Calculated properties

| Crystal | Symmetry | Case | Theory | Remark | Result | measured |
|---|---|---|---|---|---|---|
| Ta2CrTiO8 | Imm2 | - | CHGNet 0.3.0 (machine-learned potential) | - | Voigt–Reuss–Hill shear modulus 51.98 GPa; Young's modulus (Voigt–Reuss–Hill average) 137.8 GPa; ω_max(Γ) of the simulation cell 680.2 cm⁻¹; polycrystalline Poisson's ratio ν (Hill average) 0.325; longitudinal sound speed in the polycrystalline material 5.319 km s⁻¹; vt (polycrystal) 2.707 km s⁻¹ | - |
| ScGaAs2 | P3m1 | - | r2SCANh | - | calculated energy band gap 1.76 eV | - |
| Ta3CN2 | Amm2 | - | PBEsol | - | density of states within about 0.2 eV of the Fermi energy 0.220 states/eV per atom | - |
| C49 titanium disilicide | - | (001) face, 5.4 Å film | BLYP | - | calculated energy band gap 0.00 eV | bulk TiSi2 (C49, Cmcm): band gap = 0 eV (metallic, no gap) |
| HAlSO | - | sheet | HSE06@PBE | - | calculated energy band gap 4.59 eV | - |
| NbTiC2 | R-3m | - | PBEsol | - | volume 10.5 Å3/atom | - |
| Nb5Hf3C7N | Amm2 | - | PET-MAD-S 1.6 (machine-learned potential) | - | Voigt–Reuss–Hill shear modulus 173.3 GPa; Young's modulus (Voigt–Reuss–Hill average) 426.1 GPa; ω_max(Γ) of the simulation cell 644.8 cm⁻¹; polycrystalline Poisson's ratio ν (Hill average) 0.229; longitudinal sound speed in the polycrystalline material 7.087 km s⁻¹; vt (polycrystal) 4.200 km s⁻¹ | - |
| Hg5AgScZr | Amm2 | - | r²SCAN | - | ρ_calc 12.44 g/cm^3; average nearest-neighbor distance ⟨dNN⟩ 2.979 Å; lattice parameter a 4.778 Å; lattice parameter b 6.493 Å; length of lattice vector c 10.73 Å; mean interatomic distance between mercury and its 12 nearest neighbouring atoms 3.097 Å | - |
| wurtzite MgSe | P63mc | (11-20) surface, 6.3 Å film | PW91 | - | calculated Eg^dir 3.004 eV | bulk MgSe (zinc blende, F-43m): band gap = 4.05 eV (300 K) |
| Mg2Br3Cl | Cm | - | RPBE+D3 | doubtful: it includes the strain energy of another functional's geometry | alloy formation enthalpy from the P-3m1 parent compounds MgBr2 and MgCl2 6.383 meV/atom | - |
| GaTiSb | Fdd2 | - | rev-vdW-DF2 | doubtful: it includes the strain energy of another functional's geometry | formation enthalpy -0.28 eV/atom | - |
| Cd6S5Se | P3m1 | Ag dopant on a Cd site (AgCd) (site 3 of 6), 16.7% Ag | PBEsol | - | lattice parameter a 4.116 Å; length of lattice vector c 20.32 Å; mean dopant-site bond length (CN = 4) 2.497 Å; lattice volume change on a per-atom basis -2.069 % | - |